First-principles data

Q: What does r2SCAN give for the (100) tetragonal MgLaRhGe₂ surface [I4̄m2, tetragonal] (film thickness 6.2 Å)?
A: The density of states within about 0.2 eV of the Fermi energy is 0.639 states/eV per atom.

Task: estimate the PBEsol result for an Al_Ti⁰ center (next to 3 Al, 3 Ni, 5 Ru and 3 Ti) in trigonal Ti₂Ru₂NiAl [P3m1, trigonal] (36-atom simulation cell).
Answer: density of states within about 0.4 eV of the Fermi energy 0.662 states/eV per atom

Task: estimate the LDA result for the (110) cubic SiN₂ surface [Pa3̄, cubic] (film thickness 7.9 Å).
Answer: valence band maximum below the vacuum level 5.79 eV

Q: What does HSE06 give for Co2Si [Pnma]?
A: The density of states within about 0.4 eV of the Fermi energy is 0.326 states/eV per atom, the spin polarization near EF is -27.11 % and the highest spin moment of any atom is 1.403 Bohr magnetons.

Q: What does r2SCAN give for the (110) tetragonal La₄CuZn surface [P4/mmm, tetragonal] (film thickness 7.9 Å)?
A: The density of states within about 0.2 eV of the Fermi energy is 1.008 states/eV per atom.

Task: estimate the PBEsol result for the (101̄0) surface plane of hexagonal SnAs (tin arsenide) [P6₃/mmc, hexagonal] (film thickness 13.7 Å).
Answer: density of states within about 0.2 eV of the Fermi energy 0.339 states/eV per atom

Q: What does rev-vdW-DF2 give for the (100) tetragonal CaRhSi surface [P4/nmm, tetragonal] (film thickness 8.2 Å) (remark: doubtful: it includes the strain energy of another functional's geometry)?
A: The surface formation energy is 1.36 J/m2.

Q: What does LDA give for Ir substituting for Rh in CaYRh4Ge4 [Cmmm] (1 in 12)?
A: The density of states within about 0.4 eV of the Fermi energy is 0.447 states/eV per atom.

Task: estimate the WC result for the (100) tetragonal NaLi₂CrO₄ surface [I4̄2m, tetragonal] (film thickness 10.0 Å).
Answer: density of states within about 0.2 eV of the Fermi energy 0.372 states/eV per atom, spin polarization near EF 100 % and highest spin moment of any atom 0.968 Bohr magnetons

Q: What does LDA give for Bi substituting for Cr in C15 NbCr2 [Fd-3m] (1 in 16) (remark: doubtful: it includes the strain energy of another functional's geometry)?
A: The substitution energy is 1.63 eV.

Q: What does SevenNet-0 (machine-learned potential) give for a Neᵢ⁰ center in trigonal CsScHgF₆ [P312, trigonal] (27-atom cell, chemical potentials of the pure elements)?
A: The defect formation energy is -0.20 eV.

Task: estimate the vdW-DF2 result for trigonal Cd₅InHg₂Zn₄S₁₂ [P3m1, trigonal] (pair arrangement: intermediate) (remark: doubtful: it includes the strain energy of another functional's geometry).
Answer: E_int of the pair (< 0 for attraction) 0.099 eV